First-principles data

HSE06 run on Ag2MgGeS4 (I-4, No. 82) finished: calculated band gap = 2.43 eV
r2SCAN run on ScZr2B2N2 (R-3m) finished: calculated band gap = 0.00 eV
HSE06+D3 run on K2TeSe (P31m, No. 157) finished: calculated band gap = 1.13 eV
HSE06 run on Ge9Si (I-4, No. 82) finished: calculated band gap = 0.89 eV